{"formula": "2×1-reconstructed silicon (100) surface with each dimer capped by one OH and one H, every OH at the same end along the row", "case": "reaction O-H* + ZrCl4 → O-ZrCl3* + HCl (first ligand exchange), 1.18 nm² cell", "xc": "r2SCAN+rVV10", "zero-point energy correction to the activation barrier from the adsorbed state [eV]": -0.11, "zero-point energy correction to the transition-state energy relative to the separated reactants [eV]": -0.08, "change in zero-point energy upon adsorption, before any reaction [eV]": 0.04, "zero-point energy correction to the reaction energy (separated reactants to separated products) [eV]": -0.11}
{"formula": "amorphous SiO2 slab terminated with OH at an areal density of 4.1 nm⁻²", "case": "etch step (*O)2SiF2 + MeOH(g) → (*O)SiF2(OCH3) + *OH (MeOH breaking the Si-O back bond; once the site has reacted with 1 HF), at the Si that starts bonded to F at 1.57, F at 1.58, O at 1.59 and O at 1.61 Å, whose 1.61 Å bond breaks, 1.45 nm² cell", "xc": "r2SCAN+rVV10", "remark": "one patch of a glass that a learned potential made; one site of one small amorphous model; the surface is metastable, as it has a lower form", "ZPE correction to the activation energy from the adsorbed state [eV]": -0.11, "ZPE correction to the transition-state energy relative to the separated reactants [eV]": -0.05, "ΔE_ZPE of adsorption into the pre-reaction state [eV]": 0.06, "ZPE correction to the reaction energy (separated reactants → product) [eV]": 0.05}